Q: What does B3LYP-D4/C-PCM with no outer waters give for the aqueous species TiOF4²⁻ (distorted square-pyramidal environment, total spin 0)?
A: The length of the Ti–F bond is 1.915 Å and the Ti–O(oxo) bond distance is 1.675 Å.